DFT results

Within DFT (r2SCAN), W substituting for Hf (site 1 of 2) in CaHf3Pd12 (space group P4/mmm) (1 in 6) is found to have a ΔE_sub of 4.1 eV. In substituting for Sc in ScCoBN (space group P4/nmm) (1 in 8) was studied in DFT (PBEsol), where its ΔE_sub equals 5.0 eV. Within PET-OMat-S (machine-learned potential), a substitutional tellurium impurity at the bismuth site (next to 3 Al and 1 Ga) in intermetallic GaAlBi₂ (space group #160) (1 in every 14 substituted) is found to have a ΔE_sub of -0.7 eV. Scandium on a lattice site (12-fold site) in W (space group #223) (1 in every 32 substituted) was studied in DFT (r2SCAN), where its ΔE_sub equals 1.6 eV. Within hybrid DFT (HSE06), a substitutional sulfur impurity at the oxygen site (4-fold site) in magnesium copper vanadium oxide (MgCuVO₄) (space group #63) (1 in every 16 substituted) is found to have a ΔE_sub of 3.0 eV. Within DFT (r2SCAN), Fe substituting for Ni in δ-Al3Ni2 (space group P-3m1) (1 in 18) is found to have a ΔE_sub of 1.7 eV. Within MS0, a substitutional zinc impurity at the aluminum site in strontium aluminum germanide (Sr₃Al₂Ge₄) (space group #12) (1 in every 6 substituted) (remark: doubtful: it includes the strain energy of another functional's geometry) is found to have a ΔE_sub of 0.4 eV. Within DFT (PBEsol), Ba substituting for Cs (next to 1 Bi, 4 Cs, 3 Rb and 3 Sb) in Cs4Rb2SbBi (space group P-6m2) (1 in 16) is found to have a ΔE_sub of -0.1 eV. Within hybrid DFT (HSE06), Lu substituting for V (site 3 of 3) in V5S8 (space group C2/m) (1 in 10) (remark: doubtful: the cells may be in different spin or electronic states, so their differences needn't come from the stated change) is found to have a ΔE_sub of -3.5 eV. A substitutional lead impurity at the bismuth site in molybdenum bismuth fluoride (MoBiF₆) (space group #148) (1 in every 4 substituted) was studied in AM05 (remark: doubtful: it includes the strain energy of another functional's geometry), where its ΔE_sub equals -0.9 eV. Within SevenNet-l3i5 (machine-learned potential), Nb substituting for Ta in TaWCo9Cu (space group R3m) (1 in 4) is found to have a ΔE_sub of 0.3 eV. Within SevenNet-0 (machine-learned potential), a substitutional arsenic impurity at the selenium site in a sheet of HgTeSe₂ (1 in every 24 substituted) is found to have a ΔE_sub of 0.4 eV. A substitutional tin impurity at the scandium site in pyrochlore-type Sc₂Si₂O₇ (1 in every 8 substituted) was studied in DFT (r2SCAN), where its ΔE_sub equals 7.7 eV. Within SevenNet-0 (machine-learned potential), Mo substituting for Cr (6-fold site) in Cr3GaC2 (space group P63/mmc) (1 in 24) is found to have a ΔE_sub of 0.1 eV. A substitutional phosphorus impurity at the arsenic site (site 4 of 4) in In₇GaAs₄Sb₄ (space group #6) (1 in every 8 substituted) was studied in DFT (PBEsol), where its ΔE_sub equals 0.0 eV. Within hybrid DFT (HSE06), a substitutional sodium impurity at the tantalum site in B-Ta₂O₅ (space group #15) (1 in every 8 substituted) is found to have a ΔE_sub of 13.6 eV. A substitutional tellurium impurity at the silver site (5-fold site) in Ag₆GeSO₈ (space group #141) (1 in every 12 substituted) was studied in DFT (r2SCAN), where its ΔE_sub equals 0.3 eV. A substitutional copper impurity at the tungsten site in intermetallic WRh₃ (space group #194) (1 in every 6 substituted) was studied in DFT (PBEsol), where its ΔE_sub equals 1.4 eV. Within r2SCAN+rVV10, a substitutional nickel impurity at the ruthenium site in magnesium lanthanum ruthenium germanide (MgLaRu₂Ge₂) (space group #99) (1 in every 8 substituted) is found to have a ΔE_sub of 0.5 eV. A substitutional rhenium impurity at the silicon site in CsCl-type RuSi (1 in every 16 substituted) was studied in optB88-vdW (remark: doubtful: it includes the strain energy of another functional's geometry), where its ΔE_sub equals 3.6 eV. Within BLYP, a substitutional potassium impurity at the lanthanum site in strontium lanthanum copper antimonide (SrLaCu₂Sb₂) (space group #164) (1 in every 4 substituted) (remark: doubtful: it includes the strain energy of another functional's geometry) is found to have a ΔE_sub of 1.2 eV. A substitutional hafnium impurity at the calcium site (10-fold site) in Ca₃SiO (space group #74) (1 in every 18 substituted) was studied in PET-OMat-S (machine-learned potential), where its ΔE_sub equals 1.7 eV. A substitutional cadmium impurity at the gallium site in intermetallic CaMg₅Ga₂ (space group #71) (1 in every 6 substituted) was studied in AM05 (remark: doubtful: it includes the strain energy of another functional's geometry), where its ΔE_sub equals 0.2 eV. Within DFT (r2SCAN), Ge substituting for N (site 3 of 5) in Y2Sc3In3N8 (space group C2/m) (1 in 16) is found to have a ΔE_sub of 5.8 eV.